Simulation summary

methylated amorphous SiO2 as a model for SiOCH, with 2.8 Si–CH3 nm⁻² and 1.4 OH nm⁻², trihydrido(trimethylamine)aluminium adsorbed, 1.45 nm² cell by transition-state theory on HSE06-D3(BJ)//r2SCAN+rVV10 (remark: not checked against measurements; one patch of a glass that a learned potential made; the slab may have a lower form) → Arrhenius Ea for molecular desorption at 250 °C 0.74 eV, base-10 logarithm of the rate constant for desorption of the intact molecule in s⁻¹ at 150 °C 7.6, base-10 logarithm of the rate constant for desorption of the intact molecule in s⁻¹ at 250 °C 9.3, base-10 logarithm of the rate constant for desorption of the intact molecule in s⁻¹ at 350 °C 10.4, base-10 logarithm of the rate constant for desorption of the intact molecule in s⁻¹ at 450 °C 11.2